First-principles data

HSE06 on r²SCAN geometries predicts that an O atom (bonded to 3 In; 3.77 Å from the defect) at an O vacancy holding two H (charge +2; as one H on metal and a hydroxyl; the missing O was bonded to 4 In; nearest metals In at 2.1 Å, In at 2.2 Å, In at 2.3 Å, In at 2.7 Å and In at 3.6 Å) in amorphous oxide with a metal composition of In:Ga:Zn = 4:1:1 (remark: such values missed their lab check; a learned potential made the glass; includes a lasting rearrangement of the glass) has a ¹⁷O quadrupolar coupling constant C_Q of 5.59 MHz.
rev-vdW-DF2//r²SCAN+rVV10 gives PCl3 on am-HfO2 with a surface OH concentration of 6.7×10¹⁴ cm⁻² (coverage 0.84 × 10¹⁴ cm⁻², molecular state) (remark: not checked against measurements; one small patch, and a learned potential made the glass) an E_ads (negative for stable adsorption) of -0.68 eV.
transition-state theory on rev-vdW-DF2//r²SCAN+rVV10 predicts that the reaction O-H* + MoCp2H2 → O-MoH(C5H5)2* + H2 (MoCp2H2 = bis(cyclopentadienyl)dihydridomolybdenum) on a-TiO2 with an OH site density of 4.1 sites/nm² (1.46 nm² supercell, gas pressure 10 Pa) (remark: not checked against measurements; one patch of a glass that a learned potential made) has a lg(k_des/s⁻¹) for gaseous product desorption, T = 250 °C of 12.6.
RPBE ΔSCF on r²SCAN+rVV10 geometries predicts that a surface Mo atom (bonded to 2 O and 10 Mo, and to Cl of the adsorbate; 1.1 Å below the adsorbate-free surface's top heavy atom) beside reacted SiHCl3 (split into Cl2HSi (on O) and Cl (on Mo)) on Mo(110), with half a layer of O in threefold hollows (2×1) (coverage 0.89 per nm²) (remark: its lab check passed, but had no case like this; other products may be lower) has a Mo 3d5/2 binding energy (referenced to the Fermi level, calibrated to one measured line) of 228.26 eV and a Mo 3d5/2 chemical shift referenced to the substrate's own Mo 3d5/2 line of 0.36 eV.